First-principles data

At the HSE06 level, Mg3PN3 in P6_3/mmc (under 6 GPa pressure) shows a computed electronic band gap of 0.00 eV. At the MACE-MPA-0 (machine-learned potential) level, Ba2MnSO6 in P4/mmm (remark: not the ground state; without LO-TO splitting) shows a top zone-centre optical mode of 744 1/cm. According to WC, YHfPt6 in P4/mmm (remark: doubtful: it includes the strain energy of another functional's geometry) has a ΔEf of -1.09 eV atom⁻¹. At the PBEsol level, KLi3Ta4O12 in Im-3 shows a Voigt–Reuss–Hill shear modulus of 114.6 GPa, an isotropic Young's modulus in the Voigt–Reuss–Hill (VRH) scheme of 270.0 GPa, a C11 of 361.4 GPa, a C12 of 29.22 GPa and a C44 of 89.02 GPa. According to WC, Mg2CdZn2Se5 in I-4m2 has a reciprocal of the direction-averaged inverse hole effective mass of 0.697 m_0, a Voigt–Reuss–Hill shear modulus of 17.11 GPa, an isotropic Young's modulus in the Voigt–Reuss–Hill (VRH) scheme of 46.72 GPa, a C11 of 88.98 GPa and a C12 of 35.25 GPa. According to r2SCAN, In3GaAl2Sb6 in Cm (Cm configuration, 67% heteroatomic pairs) has a ΔEf of -0.23 eV atom⁻¹. At the r2SCAN level, W5Mo7 in P2/m (+2% biaxial strain in the (001) plane) shows a maximum first-shell bond length around molybdenum of 2.796 angstrom and a lattice strain perpendicular to the (001) planes of -1.584 %. According to LDA, CrRu3 in Pm-3m (uniaxially strained by +0.8% along [001]) has a N(E) within ~0.2 eV of EF of 1.081 states/eV per atom and an average electron speed at the Fermi level of 4.363 10⁵ m/s.